- Ag2PdSnF8 [P-1], (110) surface, 7.5 Å film: r²SCAN average nearest-neighbor distance 2.040 Å, slab thickness between the outermost nuclei 6.782 Å, shortest interatomic distance 1.938 Å